Calculated properties

compound	symmetry	case	functional	remark	surface formation energy [J/m2]	experimental value
AlGa3P3As	Cm	(010) surface plane, 9.8 Å film	DFT-LDA	doubtful: it includes the strain energy of another functional's geometry	0.94	-
Cd2SeTe	Pmn2_1	(100) surface plane, 4.4 Å film	PBEsol+D3(BJ)	-	0.46	-
AlGaP2	Pmmn	(001) surface, 14.4 Å film	DFT-LDA	-	0.77	-
Na	Pm-3n	(001) surface plane, 7.5 Å film	PW91	doubtful: it includes the strain energy of another functional's geometry	0.21	Na (bcc, Im-3m): mean surface energy 0.273 J/m² (polycrystal, ultrasonic measurement)
Al2GaIn2Sb5	R3m	(11-20) surface plane, 4.5 Å film	DFT (PBE)	-	0.35	-
θ-Al2O3	C2/m	(100) surface plane, 11.6 Å film	DFT (PBE)	-	0.61	Al2O3 (phase not stated): mean surface energy 0.905 J/m² (polycrystal)
Ag2Cu3Al5	C2/m	(010) surface, 4.1 Å film	PET-OMat-S (machine-learned potential)	-	0.97	-
tetragonal ZnF2	-	(001) surface plane, 7.9 Å film	SevenNet-0 (machine-learned potential)	-	0.67	-
InI	Cmcm	(010) surface, 12.5 Å film	MACE-MPA-0 (machine-learned potential)	-	0.03	-
K	Im-3m	(111) surface, 10.6 Å film	MACE-MPA-0 (machine-learned potential)	-	0.08	K (bcc, Im-3m): mean surface energy 0.149 J/m²
NbTiN2	P-6m2	(11-20) surface plane, 7.4 Å film	DFT (PBE)	-	2.60	-
TaAs2	C2/m	(001) surface plane, 20.2 Å film	RPBE	doubtful: it includes the strain energy of another functional's geometry	1.58	-
Hf2CN	P-3m1	(10-10) surface plane, 11.0 Å film	r²SCAN+SOC	doubtful: it includes the strain energy of another functional's geometry	2.68	-
LiAlO2	P41212	(001) surface, 4.7 Å film	revPBE+D3(BJ)	doubtful: it includes the strain energy of another functional's geometry	2.20	-
Zn2Mg3O5	C2/m	(100) surface plane, 12.9 Å film	MACE-MPA-0 (machine-learned potential)	-	2.09	-
AlInN2	R-3m	(11-20) surface plane, 4.6 Å film	r²SCAN+D4	-	2.54	-
MnP-type VAs	Pnma	(001) surface plane, 9.4 Å film	MACE-MPA-0 (machine-learned potential)	-	1.40	-
Al3CuNi	P3m1	(11-20) surface plane, 8.2 Å film	SevenNet-l3i5 (machine-learned potential)	-	1.33	-
Pb2SSe	P4/mmm	(110) surface plane, 12.0 Å film	r2SCAN meta-GGA	doubtful: it includes the strain energy of another functional's geometry	0.22	-
Ag4GeCS6	Cm	(010) surface plane, 17.7 Å film	DFT (PBE)	-	0.06	-
4H-Cu	-	(10-10) surface plane, 8.9 Å film	DFT-LDA	doubtful: it includes the strain energy of another functional's geometry	1.80	Cu (Fm-3m): mean surface energy 1.7 J/m² (solid-vapor)
beta-AlGaO3	-	(001) surface plane, 16.7 Å film	DFT (PBE)	doubtful: it includes the strain energy of another functional's geometry	1.17	-
alpha-quartz SiO2	P3_121	(0001) surface plane, 7.4 Å film	Vashishta (force field)	-	0.35	SiO2 (quartz, P3121): mean surface energy 0.78 J/m² (powder)
rock-salt LiCl	Fm-3m	(001) surface plane, 10.1 Å film	PET-MAD-S 1.6 (machine-learned potential)	-	0.19	-